First-principles data

At the DFT (r2SCAN) level, Li2PtTeSe5 [P21/c, #14] (ISPIN = 1) shows an energy of formation of -0.62 eV/atom. At the r2SCAN+U level, LaMnSnO5 [Pc, #7] shows an energy of formation of -2.59 eV/atom. At the r2SCAN+U+rVV10 level, Mg3TeO5 [P3121, #152] (ISPIN = 1) shows an energy of formation of -2.39 eV/atom. At the r2SCAN+rVV10 level, Bi2Ge2S5 [Pnma, #62] shows an energy of formation of -0.33 eV/atom. At the DFT (r2SCAN) level, Y6O8(O2) [C2/m, #12] shows an energy of formation of -3.58 eV/atom. At the r2SCAN+U level, BaLa2MnO6 [P21, #4] shows an energy of formation of -3.13 eV/atom. At the DFT (r2SCAN) level, Ba4CuInBi4 [Pnma, #62] shows an energy of formation of -0.88 eV/atom. According to DFT (r2SCAN), YSi5 [P-1, #2] has an energy of formation of -0.27 eV/atom. At the DFT (r2SCAN) level, TlCa3N3 [P4/mmm] shows an energy of formation of -0.58 eV/atom. At the DFT (r2SCAN) level, GaTiN2 [P3m1] shows an energy of formation of -1.24 eV/atom. According to r2SCAN+U, Cu2As2O7 [C2/m] has an energy of formation of -1.20 eV/atom. According to r2SCAN+rVV10, TiSn2As4 [P3m1] has an energy of formation of -0.30 eV/atom. According to r2SCAN+U, Gd2Ni2O5 [Pbam, #55] has an energy of formation of -2.50 eV/atom. At the DFT (r2SCAN) level, Hf3TaFe8 [P3m1, #156] shows an energy of formation of -0.20 eV/atom. At the r2SCAN+rVV10 level, Cu2RuS3 [Pmmn, #59] shows an energy of formation of -0.17 eV/atom. At the r2SCAN+rVV10 level, HfRu2Se6 [P3m1] shows an energy of formation of -0.72 eV/atom. According to r2SCAN+rVV10, Ca3IrO5 [Pmma, #51] has an energy of formation of -2.50 eV/atom. According to r2SCAN+U+rVV10, BiCoMn2O6 [C2221, #20] has an energy of formation of -1.64 eV/atom. At the r2SCANh level, Ba5TeS4 [R-3m, #166] shows an energy of formation of -2.39 eV/atom. According to r2SCAN+U, Cs4Mn3(AsF6)F9 [Pmmn, #59] has an energy of formation of -2.85 eV/atom. According to HSE06+D3, (SCl3)(ICl4) [P21/c, #14] has an energy of formation of -0.29 eV/atom. At the r2SCAN+U level, Cu10Fe2Sc11ZrO25N [Pm] shows an energy of formation of -2.63 eV/atom. According to DFT (r2SCAN), Co3Pt2O7 [P-3c1] has an energy of formation of -0.93 eV/atom. According to DFT (r2SCAN), NaFeCr4S8 [F-43m, #216] has an energy of formation of -0.99 eV/atom.